Computed values

rVV10 run on C6H16B2Cl4N2 in P-1 (remark: doubtful) finished: direction-averaged hole mass mh (harmonic mean) = 3.147 mₑ
r2SCAN run on MgHgZnSe3 in Imm2 finished: direction-averaged hole mass mh (harmonic mean) = 0.297 mₑ